{"compound": "AuCoSc2", "space_group": "P4/mmm, No. 123", "method": "r2SCAN meta-GGA", "L* (CIELAB colour)": 73, "CIELAB red-green coordinate a*": -2, "b*": 3, "CIE 1976 a,b chroma": 4}
{"compound": "CaGa5", "space_group": "Immm, No. 71", "method": "r2SCAN meta-GGA", "L* (CIELAB colour)": 89, "CIELAB red-green coordinate a*": -1, "b*": 2, "CIE 1976 a,b chroma": 2}
{"compound": "Ba3Cu4As4", "space_group": "C2/m", "method": "r2SCAN meta-GGA", "L* (CIELAB colour)": 71, "CIELAB red-green coordinate a*": 0.00, "b*": 5, "CIE 1976 a,b chroma": 5}
{"compound": "Ag7In2Sn2", "space_group": "C2/m, No. 12", "method": "r2SCAN meta-GGA", "L* (CIELAB colour)": 89, "CIELAB red-green coordinate a*": 1, "b*": 0.00, "CIE 1976 a,b chroma": 1}
{"compound": "AgGa2Y5", "space_group": "I4/mcm, No. 140", "method": "r2SCAN meta-GGA", "L* (CIELAB colour)": 78, "CIELAB red-green coordinate a*": 4, "b*": 17, "CIE 1976 a,b chroma": 17}
{"compound": "Zr2Rh3Au", "space_group": "P-3m1", "method": "r2SCAN meta-GGA", "L* (CIELAB colour)": 79, "CIELAB red-green coordinate a*": -1, "b*": 5, "CIE 1976 a,b chroma": 5}
{"compound": "NiIr2Ge3", "space_group": "R-3c", "method": "r2SCAN meta-GGA", "L* (CIELAB colour)": 79, "CIELAB red-green coordinate a*": 0.00, "b*": 8, "CIE 1976 a,b chroma": 8}
{"compound": "LaMnRu", "space_group": "Imma", "method": "r2SCAN meta-GGA", "L* (CIELAB colour)": 78, "CIELAB red-green coordinate a*": 2, "b*": 0.00, "CIE 1976 a,b chroma": 2}
{"compound": "Nb2VFe", "space_group": "P4/mmm", "method": "r2SCAN meta-GGA", "L* (CIELAB colour)": 83, "CIELAB red-green coordinate a*": -1, "b*": 4, "CIE 1976 a,b chroma": 5}
{"compound": "YPt2ZnAl", "space_group": "I-4m2", "method": "r2SCAN meta-GGA", "L* (CIELAB colour)": 82, "CIELAB red-green coordinate a*": 4, "b*": 22, "CIE 1976 a,b chroma": 22}
{"compound": "Au2In9Y3", "space_group": "Immm, No. 71", "method": "r2SCAN meta-GGA", "L* (CIELAB colour)": 82, "CIELAB red-green coordinate a*": 2, "b*": -2, "CIE 1976 a,b chroma": 3}
{"compound": "AgZr7", "space_group": "Fm-3m, No. 225", "method": "r2SCAN meta-GGA", "L* (CIELAB colour)": 80, "CIELAB red-green coordinate a*": 5, "b*": 4, "CIE 1976 a,b chroma": 7}
{"compound": "Ga2Ta2Y", "space_group": "I4/mmm, No. 139", "method": "r2SCAN meta-GGA", "L* (CIELAB colour)": 70, "CIELAB red-green coordinate a*": 3, "b*": -6, "CIE 1976 a,b chroma": 6}
{"compound": "GaGePtSc", "space_group": "Amm2, No. 38", "method": "r2SCAN meta-GGA", "L* (CIELAB colour)": 78, "CIELAB red-green coordinate a*": 2, "b*": 2, "CIE 1976 a,b chroma": 2}
{"compound": "Hf2PtTi", "space_group": "P4/mmm, No. 123", "method": "r2SCAN meta-GGA", "L* (CIELAB colour)": 81, "CIELAB red-green coordinate a*": 0.00, "b*": 11, "CIE 1976 a,b chroma": 11}
{"compound": "AgPd3", "space_group": "Imm2, No. 44", "method": "r2SCAN meta-GGA", "L* (CIELAB colour)": 82, "CIELAB red-green coordinate a*": 1, "b*": 3, "CIE 1976 a,b chroma": 3}
{"compound": "Au4Sc2Zn5", "space_group": "Fmmm, No. 69", "method": "r2SCAN meta-GGA", "L* (CIELAB colour)": 80, "CIELAB red-green coordinate a*": 1, "b*": 6, "CIE 1976 a,b chroma": 6}
{"compound": "BiCa6In5", "space_group": "Cmmm, No. 65", "method": "r2SCAN meta-GGA", "L* (CIELAB colour)": 81, "CIELAB red-green coordinate a*": 5, "b*": 4, "CIE 1976 a,b chroma": 6}
{"compound": "LaYAgAu", "space_group": "F-43m", "method": "r2SCAN meta-GGA", "L* (CIELAB colour)": 71, "CIELAB red-green coordinate a*": 9, "b*": -7, "CIE 1976 a,b chroma": 12}
{"compound": "TiMo7", "space_group": "P4/mmm", "method": "r2SCAN meta-GGA", "L* (CIELAB colour)": 82, "CIELAB red-green coordinate a*": 0.00, "b*": 3, "CIE 1976 a,b chroma": 3}
{"compound": "LaRhTe", "space_group": "P6_3/mmc, No. 194", "method": "r2SCAN meta-GGA", "L* (CIELAB colour)": 75, "CIELAB red-green coordinate a*": -5, "b*": 3, "CIE 1976 a,b chroma": 6}
{"compound": "Ho3Tl5", "space_group": "Cmcm, No. 63", "method": "r2SCAN meta-GGA", "L* (CIELAB colour)": 82, "CIELAB red-green coordinate a*": 1, "b*": 2, "CIE 1976 a,b chroma": 2}
{"compound": "B2CaNRh2", "space_group": "I4/mmm, No. 139", "method": "r2SCAN meta-GGA", "L* (CIELAB colour)": 75, "CIELAB red-green coordinate a*": 5, "b*": 3, "CIE 1976 a,b chroma": 5}
{"compound": "CaMg11Zn", "space_group": "C2/m", "method": "r2SCAN meta-GGA", "L* (CIELAB colour)": 94, "CIELAB red-green coordinate a*": 0.00, "b*": 0.00, "CIE 1976 a,b chroma": 0.00}